Q: What does PBEsol give for interstitial N solute at the asymmetric 52.2° Σ75 (3 $\bar{4}$ 0)/(2 $\bar{1}$1 10) boundary in fcc Cu (90 sites prescreened with a machine-learned potential, this one at rank 64 from the most stable, 1.04 solute atoms per square nanometre) (remark: not checked against measurements)?
A: The segregation energy, E$_{seg}$ = E(segregated) − E(most stable site in bulk Cu) is -0.26 eV.